First-principles data

1. Cr$_{3}$Mn$_{3}$As$_{2}$ (C2): PBE total magnetic moment per atom 0.16 μB per atom
2. Bi$_{2}$MnGeTe$_{5}$ (P3m1): LDA (VWN) total magnetic moment per atom 0.56 μB per atom